Calculated properties

compound, theory, remark, density [g/cm³], Young's modulus [GPa], mean coordination of the cations, mean bond length [Å], formation energy [eV/atom]
"amorphous Hf–Si–O–N (33.8 at.% Hf, 4.6 at.% Si, 30.8 at.% O and 30.8 at.% N)", r2SCAN+rVV10, a learned potential made the glass, 9.506, 170, 5.76, 2.106, -2.61